DFT results

Compound  Space group  Case  Functional  Remark  Unstable SFE with both in-plane and out-of-plane relaxation [mJ/m²]
AlSb  F-43m  slip by 1/2[1-10] on (111), in the shuffle set, under 3% compressive strain along the plane's normal, counting the work against that constant stress  PBEsol on r2SCAN geometries  not checked against measurements  672